First-principles data

WS2 in P63/mmc, sheet, 1 layer; PBE+D3(BJ); average electron effective mass: 0.31 m_e